Calculations on an O atom (bonded to 1 In, 1 Ga and 1 Zn; 3.06 Å from the defect) at an O vacancy (charge +2; the missing O was bonded to 2 Ga and 1 Zn; nearest metals Ga at 2.1 Å, Zn at 2.4 Å, Zn at 3.1 Å, Ga at 3.2 Å and Zn at 3.5 Å) in amorphous In-Ga-Zn oxide (In:Ga:Zn = 1:1:2) with HSE06 on r²SCAN geometries (remark: such values missed their lab check; a learned potential made the glass) yield a ¹⁷O NMR quadrupolar coupling parameter C_Q of 5.13 MHz.

With HSE06, we obtain for the hydrogen–vacancy complex (H_i–v_Zn) in IGZO (InGaZnO4) (P2/m, #10) (ordered cations, spin moment of 1 μB in the +2 charge state and 0 μB in the +1 charge state) (remark: such values missed their lab check) a PL band width W(0 K) for electron capture by the +2 state of 0.51 eV.

Calculations on Br atom elimination from SbOBr2 upon gas-phase electron capture to leave the SbOBr⁻ anion with PBE0-D3(BJ)//ωB97X-D3(BJ) (remark: not checked against measurements) yield a thermochemical threshold at 0 K of -0.65 eV.

With RPBE-D3//r²SCAN+rVV10, we obtain for borazine adsorbed on α-cristobalite SiO2(101) with 4.9 single silanols per nm² (non-dissociative adsorption, θ = 0.61 nm⁻²) (remark: the same calculation in r2SCAN+rVV10 missed its lab check) an E_slab+ads − E_slab − E_ads,free of -0.50 eV.

With scalar-relativistic ωB97M-V, we obtain for the C + Mn system (two neutral atoms in free space) (spin-polarized (unrestricted), lowest state found) (remark: unlike r2SCAN's) a net number of unpaired electrons at 0.7 Å of 1.

With ωB97M-V/SMD//B3LYP-D4 with no outer waters, we obtain for [Ni(C6H4O2)(H2O)4] in water (octahedral, triplet, ligand bound by 2 phenolic O; ligand, in any protonation state: catecholate) (remark: a structure keeps a stray imaginary mode) a highest occupied orbital eigenvalue εH of -6.945 eV, a LUMO energy (may be a diffuse state) of 0.591 eV, a solvation energy from a continuum solvent model of -188.7 kJ/mol and a dipole moment μ of 12.73 D.

Calculations on an In atom (bonded to 5 O; to 6 O without the defect; 2.20 Å from the defect) at an O vacancy (charge +2; the missing O was bonded to 3 In; nearest metals In at 2.1 Å, In at 2.2 Å, In at 2.6 Å, In at 2.7 Å and Zn at 3.6 Å) in amorphous In-Ga-Zn-O (In:Ga:Zn = 3:1:2) with HSE06 on r²SCAN geometries (remark: such values missed their lab check, which had only other elements; a learned potential made the glass) yield a QCC C_Q for In-115 of -345 MHz.

With optB88-vdW//rev-vdW-DF2, we obtain for (CH3)3CNH2* decomposition to CH3C(CH2)(CH3)NH2* + H* over Ru(0001) in the presence of coadsorbed ethylcyclopentadienyl (EtCp) at 1.9 nm⁻² (supercell area of 1.59 nm²) (remark: the same calculation in rev-vdW-DF2 missed its lab check on clean surfaces' barriers; any barrier to entering the layer is left out) a saddle-point energy with respect to the gaseous reactant of -0.42 eV.

Calculations on the reaction Ga(HCOO)2* + HCOOH(g) → Ga(HCOO)3* + H* (on O) at a top Ga atom (originally bonded to 3 O) on bare β-Ga2O3(010) (1.37 nm² cell) with RPBE//r²SCAN+rVV10 (remark: not checked against measurements; a state may be metastable; the surface is metastable, as it has a lower form) yield a ΔE_rxn for the ligand-uptake step of -1.39 eV.

With r²SCAN + spin-orbit coupling + Boltzmann transport with a constant mean free path, we obtain for fcc silver (r2SCAN-optimized geometry) (remark: not checked against measurements) a [ρ(B) − ρ(0)]/ρ(0) (orbital, B ⊥ J, mean of three axes, Bλ = 100 T nm) of 0.042 %, a [ρ(B) − ρ(0)]/ρ(0) (orbital, B ⊥ J, mean of three axes, Bλ = 1000 T nm) of 2.2 %, an orbital contribution to the longitudinal magnetoresistance at Bλ = 100 T nm, averaged over x, y and z of 0.082 % and an orbital contribution to the longitudinal magnetoresistance at Bλ = 1000 T nm, averaged over x, y and z of 4.2 %.

Calculations on the band of the rock of CH2 bonded to C and N (mixed with the rock of CH3 bonded to C; one mode per cell) at the reacting site after the step Si-H* + Hf(NEtMe)4 → Si-NEtMe* + HfH(NEtMe)3 on hydrogen-terminated silicon (100)-(2×1) with one hydrogen atom at each end of every dimer (1.2 nm² surface cell) with PBEsol (remark: not checked against measurements; the product may have lower forms; rough, from few k-points) yield a sum of the two in-plane components of the infrared intensity per cell of 4.8 km/mol.

Calculations on the reaction Al(acnac)* + 2 F* → Al vacancy + AlF2(acnac)(g) (acnac = 4-iminopent-2-en-2-olate) at a top Al atom (originally bonded to 5 F) on α-AlF3(01-12) at the pentacoordinated surface site (1.92 nm² supercell) with r²SCAN+rVV10 (remark: not checked against measurements) yield an energy change on desorption of the etch product of 5.68 eV.

With r²SCAN+rVV10, we obtain for hexafluoroacetylacetone (enol) adsorbed on Mo(110), with half a layer of O in threefold hollows (2×1) (non-dissociative adsorption, θ = 0.89 nm⁻²) (remark: not checked against measurements; at best metastable, as a reacted form is lower in r2SCAN+rVV10) an E_slab+ads − E_slab − E_ads,free of -1.60 eV.

Calculations on the Σ33 (714)[11-2] symmetric tilt grain boundary in bcc Nb with r²SCAN (remark: this method missed its lab check) yield a specific grain boundary energy of 1.267 J m-2 and an excess volume per unit area of 0.19 angstrom.

With r²SCAN molecular dynamics, we obtain for a recoiling Si atom in Si3N4 (β-Si3N4 structure, bonded to 4 N, 182-atom cell at 0 K, kicked about 3° off the line of one of its bonds, away from that neighbour, 68° from pointing at a bonded neighbour, 87° from the c axis, on a line that passes 1.4 Å from the N atom 4.8 Å ahead, one trajectory after a recoil of 39.1 eV) a distance of the primary knock-on atom (PKA) from its initial position at 37.49 fs of 4.47 angstrom, a distance of the primary knock-on atom (PKA) from its initial position at 56.47 fs of 5.02 angstrom, a distance of the primary knock-on atom (PKA) from its initial position at 82.12 fs of 5.26 angstrom, a distance of the primary knock-on atom (PKA) from its initial position at 124.63 fs of 5.29 angstrom and a distance of the primary knock-on atom (PKA) from its initial position at 185 fs of 5.75 angstrom.

Calculations on interstitial Sb in diamond-cubic Ge (Fd-3m) (in the lowest form on its migration path) with r²SCAN (remark: a rival form or path lies close; this method missed its lab check) yield a defect relaxation volume in charge state +1 at EF = E_VBM of 36.3 Å3 and a V_rel (q = +1, EF = CBM) of 43.8 Å3.

With ωB97X-D3(BJ), we obtain for the gas-phase reaction SiCl(CH3)3 + B(OH)(OSiH3)2 → Si(CH3)3(OB(OSiH3)2) + HCl (second reactant: a molecular model of boron's hydroxyl; surface modeled: silica) a Si–Cl bond distance (reacting bond, first reactant) of 2.08 angstrom, a Si-Cl Mayer BO (reacting bond, reactant 1) of 1.09, a Hirshfeld atomic charge on silicon in reactant 1 of 0.39 e, a reacting H-O bond distance in reactant 2 of 0.96 angstrom and a BO_Mayer(H–O) of the reacting bond in reactant 2 of 0.91.

Calculations on the gas-phase dissociative electron attachment e⁻ + Ni(OH)(Me-amd) → Ni(Me-amd) + OH⁻ (Me-amd: N,N'-dimethylacetamidinato) with ωB97M-V//ωB97X-D3(BJ) (remark: not checked against measurements) yield a thermochemical threshold at 0 K of 2.17 eV.

With PBEsol, we obtain for Os lattice-matched in-plane to an Al(111) substrate (remark: the same calculation in r2SCAN+rVV10 missed its lab check on wetting) a ΔEf (ML 1) per atom vs. unstrained bulk metal, negative for wetting of 0.87 eV, a layer-resolved formation energy per atom, ML 2, relative to unstrained bulk metal of 0.31 eV, a layer-resolved formation energy per atom, ML 3, relative to unstrained bulk metal of -0.13 eV, an areal energy cost of depositing the first monolayer from the bulk metal (negative if favorable) of 1.99 J m-2, a binding energy per atom of the first monolayer relative to free atoms (positive = bound) of 8.59 eV and an overlayer-to-subsurface energy difference per atom, E_sub − E_surf, for the first ML capped by one substrate layer of -1.18 eV.

With TASK on r²SCAN geometries, we obtain for β-Ga2O3 (space group C2/m) doped with 3.2×10²¹ cm⁻³ Hf (8.33% substitution on the Ga sublattice) (neutral dopant in a periodic supercell, site coordinated by 6 O, undoped r2SCAN lattice parameters, without SOC) (remark: not checked against measurements) a centre of the Hf d level in the conduction band measured from the top of the valence band of 6.94 eV, a conduction-band Hf d-level bottom (VBM set to zero) of 6.50 eV, a top of the Hf d states in the conduction band, measured from the valence band maximum of 7.53 eV, a degree of filling of the Hf d-derived band lying in the conduction band of 0.0 % and a fraction of the conduction-band Hf d level localized on Hf of 61 %.

Calculations on ZrO2 in the tetragonal P42/nmc structure with Er replacing 6.25% of the cations, charge-balanced by vacancies on 1.56% of the O sites (lattice-matched to the polar phase's (111) plane under -2% biaxial strain, own minimum-energy orientation, cation disorder from a single Zr30Er2O63 SQS) with r²SCAN+rVV10 (remark: not checked against measurements) yield an average ion-clamped dielectric constant ε∞ of 5.03.

Calculations on BF3 on the unpassivated, Ti-terminated (111) surface of TiN (non-dissociative adsorption, θ = 1.08 nm⁻²) with rev-vdW-DF2 (remark: the same calculation in r2SCAN+rVV10 missed its lab check) yield an E_slab+ads − E_slab − E_ads,free of -1.61 eV.

With B2GP-PLYP-D3(BJ)//ωB97X-D3(BJ), we obtain for gaseous IrCl2Br⁻ (doublet, anion of: bromodichloroiridium) (remark: a ground state's spin is unsure) an Eel(quartet) − Eel(doublet) of 0.21 eV.

With HISS, we obtain for nitrogen incorporated in place of oxygen in an amorphous oxide of In, Ga and Zn in the atomic ratio 2:1:1 (at the position of a host O atom formerly bound to In (2.02 Å), In (2.06 Å) and In (2.12 Å)) (remark: a learned potential made the glass; not checked against measurements, and a related check on crystals missed; a single hole may be bound too weakly; one site in one model) a donor ionization energy (1+/0) of 0.89 eV, a (0/1-) thermodynamic transition level below the conduction band edge of 0.84 eV, a (1+/0) thermodynamic transition level above the valence band edge of 2.16 eV and an acceptor ionization energy (0/1-) of 2.21 eV.

Calculations on interstitial O in Al7BN8 (Cm) (an ordered alloy) with G₀W₀@r²SCAN + r²SCAN relaxation energies (remark: a lower state may be missing; the host's gap may be too narrow; the guest may have taken a host atom's site; not converged with the cell's size; not checked against measurements) yield a (1+/0) thermodynamic transition level above the valence band edge of 1.97 eV.

Calculations on a C vacancy near the interface of SiO2 on the polar faces of 4H-SiC (0.6 Å into the 4H-SiC from interface 2, the C face, (000-1), of 4H-SiC against SiO2, at a site bonded to 4 Si) with HSE06 (remark: one site in one model) yield a net spin magnetic moment in charge state -2 of 0.00 μB and a shortest distance between Si atoms on opposite sides of the vacancy, charge state -2 of 2.35 angstrom.

Calculations on the gas-phase reaction Ta((CH3)3CN)(N(CH3)2)3 → Ta((CH3)3CN)(CH3NCH2)(N(CH3)2) + HN(CH3)2 with transition-state theory on r²SCAN-D4//PBE0-D3(BJ) with Lindemann falloff (remark: the same calculation in ωB97M-V missed its lab check on main-group rates; the saddle lies below the separated products) yield a log10(k_max / s⁻¹) at 300 °C in 100 Pa N2, with k_max an upper bound on the rate constant of -4.6.

With PBEsol (partly with r²SCAN force constants) + T-matrix and Boltzmann transport, we obtain for a substitutional gallium impurity at the carbon site in 4H-silicon carbide (polytype 4H, C h-site, defect charge +2, spin 2S = 3, no carrier-phonon scattering, orientational average) (remark: the same calculation in r2SCAN missed its lab check on dopants that give free carriers; the defect's scattering is probably a little low; leaves out scattering by the defect's spin or reorientation; rough, as it's largely extrapolated to long waves; from a small supercell, whose images affect the defect strongly) a κL at 300 K with 1 × 10²¹ defects/cm³ of 55.0 W/mK.

With HSE06, we obtain for an O atom (bonded to 1 Ga at 1.89 Å, 1 Zn at 1.99 Å and 1 Hf at 2.10 Å; 0.7 Å into the amorphous InGa3Zn2O8 from the interface) in a stack of a-HfO2-coated a-InGa3Zn2O8 (remark: one small model of the interface) an IAO partial charge on O in the ground state of -0.94 e.

With HSE06, we obtain for Nd-doped wurtzite GaN with Nd on 4.17% of cation sites (0 GPa, Ga46Nd2N48 quasirandom supercell, single configuration, one polar domain) (remark: not checked against measurements) a piezoelectric tensor element e33 of 0.84 C/m2, a piezoelectric tensor element e31 of -0.43 C/m2, a piezoelectric tensor element e15 of -0.32 C/m2 and an e31,f of -0.66 C/m2.

Calculations on the reaction Ni(iPr-dad)2(g) + 2/3 Si3H8(g) → NiSi2(s) + 4 CH3C(CH2)NH2(g) + 2 C2H4(g) + 2/3 H2(g) (iPr-dad: 1,4-diisopropyl-1,4-diazabutadiene) with ωB97M(2) with measured sublimation enthalpies and rev-vdW-DF2's formation energy of the solid (remark: the same calculation in ωB97M-V missed its lab check) yield a reaction enthalpy at 298 K of 0.14 eV.

Calculations on Mo(CO)6 adsorbed on a full inhibitor layer of butylamine (bound by BuNH2 + OH* → C4H10N* + H2O; 3.6 per nm²) on non-crystalline Al2O3 with 7.2 surface OH groups per square nanometer (surface cell area 1.11 nm²) with transition-state theory on ωB97M-V//r²SCAN+rVV10 (remark: not checked against measurements; one patch of a glass that a learned potential made; the slab has a lower form; with estimated vibrations) yield an Ea(molecular desorption, 250 °C) in the Arrhenius rate law of 0.51 eV, a log10 of the molecular desorption rate constant in s⁻¹ at 150 °C of 10.3, a log10 of the molecular desorption rate constant in s⁻¹ at 250 °C of 11.5 and a log10 of the molecular desorption rate constant in s⁻¹ at 350 °C of 12.3.